Calculated properties

InGaZnO$_4$ in a low-density amorphous state at 5.24 g/cm³, O atom (bonded to 3 In and 1 Ga; 2.30 Å from the defect) at interstitial H (charge -1; as H on metal; nearest metals Ga at 1.6 Å, In at 2.7 Å, Ga at 2.7 Å, Ga at 2.9 Å and Zn at 2.9 Å) / HSE06 on r2SCAN geometries (remark: such values missed their lab check; a learned potential made the glass; usually not the lowest form at this charge) / ¹⁷O C_Q: 4.42 MHz